Computed values

## non-crystalline In-Ga oxide of metal composition In:Ga = 1:2, Ga atom (bonded to 5 O; 3.88 Å from the defect) at an O vacancy (charge +2; the missing O was bonded to 1 In and 2 Ga; nearest metals Ga at 1.7 Å, Ga at 2.0 Å, In at 2.5 Å, Ga at 3.0 Å and Ga at 3.0 Å)
LAK on r²SCAN geometries results
remark: such values missed their lab check; a learned potential made the glass
quadrupole coupling C_Q of ⁷¹Ga: -10.4 MHz

## amorphous InGaZnO_x (In/Ga/Zn molar ratio 2/3/1), Ga atom (bonded to 4 O; 2.61 Å from the defect) at interstitial H (charge +1; as a hydroxyl; nearest metals Ga at 2.3 Å, Ga at 2.6 Å, In at 2.6 Å, In at 3.0 Å and Ga at 3.0 Å)
HSE06 on r²SCAN geometries results
remark: such values missed their lab check; a learned potential made the glass
quadrupole coupling C_Q of ⁷¹Ga: 9.3 MHz